Computed values

## surface-hydroxylated m-HfO2(001) (7.6 OH_br/nm²), surface Hf atom (bonded to 6 O, and to Cl of the adsorbate; 1.1 Å below the adsorbate-free surface's top heavy atom) beside reacted HCl (split into Cl (on Hf) and H (on O)), adsorption density 0.95 nm⁻²
HSE06 ΔSCF on r2SCAN+rVV10 geometries results
remark: its lab check passed, but had no case like this; its calibration, in a metal, may not carry over; other products may be lower; less sure for a transition metal in a compound
binding energy E_b of the hafnium 4f7/2 level with respect to the vacuum level of the surface without adsorbates (calibrated to one measured line): 21.84 eV